First-principles data

Calculations on B6AlSb7 (space group Cm) (+1.2% uniaxial strain along [100]) with PBE yield a unit cell dimension a of 16.96 Å, a b-axis length of 3.804 Å, a lattice parameter c of 9.400 Å, a D_calc of 5.595 g cm⁻³, an average nearest-neighbour interatomic distance of 2.321 Å and a minimum distance from Sb to its nearest neighbors of 2.293 Å.